DFT results

1. NaIn5Te8 [I-4m2, No. 119]: HSE06 calculated lowest direct bandgap 0.83 eV
2. Ta2VN5 [Cmcm, No. 63]: HSE06 calculated lowest direct bandgap 1.52 eV
3. CaSi2B2O8 [P-3, No. 147]: HSE06 calculated lowest direct bandgap 8.17 eV
4. nitronium hexafluoroantimonate [Cmmm, No. 65]: HSE06 calculated lowest direct bandgap 5.82 eV
5. 1T-SnSe2 [P-3m1]: HSE06 calculated lowest direct bandgap 1.85 eV; vs measured: smallest direct gap = 1.62 eV (CdI2 type (C6), direct transition, optical absorption)
6. silicon carbide [P6_3, No. 173]: HSE06 calculated lowest direct bandgap 3.93 eV; vs measured: SiC (cubic, F-43m): smallest direct gap = 6.0 eV (300 K)
7. calcium metaborate-I: HSE06 calculated lowest direct bandgap 7.21 eV, theoretical density 2.67 g cm⁻³, formation energy ΔE_cp relative to the most competing phases 24 meV per atom; vs measured: density = 2.7 g/cm³ (orthorhombic)
8. Sr2Mg2O(BO3)2 [R-3m, No. 166]: HSE06 calculated lowest direct bandgap 3.81 eV
9. As2Se2S [R-3m, No. 166]: HSE06 calculated lowest direct bandgap 0.86 eV, calculated E_g^SOC 0.79 eV; vs measured: As2Se2S (amorphous): optical gap = 1.62 eV (298 K, glass; edge at 15% transmission, 0.178 cm thick (absorption about 8 cm-1), optical transmission)
10. CsAg3Hg2SnAs4Te2Se10 [C2, No. 5]: HSE06 calculated lowest direct bandgap 1.56 eV, calculated E_g^SOC 1.45 eV
11. YGeSbTe4 [P2_1/m, No. 11]: HSE06 calculated lowest direct bandgap 0.99 eV
12. strontium metaborate [Pbcn, No. 60]: HSE06 calculated lowest direct bandgap 7.04 eV
13. Cs11BaYZr5As12 [P1, No. 1]: HSE06 calculated lowest direct bandgap 1.21 eV, calculated E_g^SOC 1.20 eV
14. Cs2Hf3Ge3TeO16 [Cm]: r2SCANh calculated lowest direct bandgap 5.32 eV, theoretical density 4.24 g cm⁻³
15. PbThTe3 [Fddd, No. 70]: HSE06 calculated lowest direct bandgap 2.39 eV, theoretical density 6.67 g cm⁻³, formation energy ΔE_cp relative to the most competing phases 13 meV per atom
16. CrVO3 [R3c]: r2SCAN+U calculated lowest direct bandgap 1.55 eV